DFT-PBEsol predicts that LaPdZn in Pnma has a θD from elastic constants of 182.4 K.

PBE0 predicts that ZrTiNi2Ge2 in P-4m2, #115 has a θD from elastic constants of 479.1 K.

PET-OMat-S (machine-learned potential) gives HfV8Mo2W in P3m1, #156 a θD from elastic constants of 361.2 K.

PET-MAD-S 1.6 (machine-learned potential) gives CdBe2HgTe4 in I-42m, #121 a θD from elastic constants of 214.2 K.

PET-MAD-S 1.6 (machine-learned potential) gives Ti6Si2CN2 in C2, #5 a θD from elastic constants of 644.3 K.

DFT-PBEsol predicts that Sr4Mg3Zn2 in C2/m, #12 has a θD from elastic constants of 191.0 K.

DFT-PBEsol predicts that BaMg2Au in Cmcm, #63 has a θD from elastic constants of 204.5 K.

DFT-PBEsol gives Fe2CoAl in F-43m a θD from elastic constants of 551.5 K.